Calculated properties

crystal & space group & case & functional & result \\
\hline
LaWFe11 & Imm2 & - & DFT-r2SCAN & elastic stiffness constant C11 249 GPa; elastic stiffness constant C12 86.6 GPa; elastic stiffness constant C13 81.7 GPa; elastic stiffness constant C22 223 GPa; elastic stiffness constant C23 66.8 GPa; elastic stiffness constant C33 240 GPa \\
BaAuO2 & C2/m & - & DFT-HSE06 & calculated smallest direct gap 2.99 eV; calculated Eg^SOC 2.76 eV; calculated minimum vertical band gap in the presence of SOC 2.99 eV \\
TlTcHBr6 & P1 & - & r2SCAN+rVV10 & principal EFG component Vzz at the H site 0.59 ×10²¹ V/m²; quadrupole asymmetry parameter for hydrogen 0.17; magnitude of the H quadrupole coupling constant 0.041 MHz; max. NQR freq. (H) 0.033 MHz \\
NaNp2F8 & P-1 & - & r2SCAN+U & ΔHf -3.9 eV atom⁻¹ \\
Hf2ZrZn & P2/m & - & DFT-r2SCAN & lightness (L*) 79; a* coordinate in CIELAB color space -1; CIELAB b* -1; CIELAB chroma C* 1 \\
ZnBeSe2 & P3m1 & - & DFT-r2SCAN & magnitude of the Be quadrupole coupling constant 0.070 MHz; max. NQR freq. (Be) 0.035 MHz \\
SrSbS3 & Pnma & 121Sb Mössbauer effect & DFT-r2SCAN & Sb isomer shift δ (vs. InSb) -4.01 mm/s; eQV_zz(Sb) 3.26 mm/s; principal EFG component Vzz at the Sb site -7.43 ×10²¹ V/m²; quadrupole asymmetry parameter for antimony 0.04 \\
EuPdF6 & R-3 & - & r2SCAN shifted to the HSE06 gap & long-wavelength index of refraction 2.05; ε_inf 4.19; n(589 nm) 2.87; double refraction at long wavelengths 0.903; Δn(589 nm) 2.487; energy at which direct absorption first reaches 1 per micrometre 2.34 eV \\
Zn6Ga5Al & C2/m & - & DFT-r2SCAN & volume per atom 16 Å³ per atom \\
VMn5Ga2 & I4/mmm & - & DFT-r2SCAN & Bader partial charge averaged over V sites 0.55 e; Bader partial charge averaged over Mn sites 0.10 e; Bader partial charge averaged over Ga sites -0.51 e \\
Ba2CeUO6 & C2/m & - & r2SCAN+U & average QTAIM atomic volume of Ba 24.6 Å^3; average QTAIM atomic volume of Ce 17.6 Å^3; average QTAIM atomic volume of U 15.2 Å^3; average QTAIM atomic volume of O 15.4 Å^3 \\
Ca2LaPt9 & R-3m & - & DFT-r2SCAN & calculated electronic band gap 0.0 eV \\